Q: What does PBEsol give for polar orthorhombic (Pca21) Hf0.5Zr0.5O2 with Mn on 3.12% of the cation sites and compensating vacancies on 1.56% of the O sites (stress-free, one quasi-random Zr16Hf15MnO63 cell) (remark: not checked against measurements)?
A: The average high-frequency dielectric constant ε∞ is 5.35.

Task: estimate the RPBE + dilute-defect thermodynamics result for a ruthenium-on-aluminum antisite in cubic RuAl (Pm3̄m) (remark: not checked against measurements).
Answer: low-temperature effective formation energy at exact stoichiometry 1.04 eV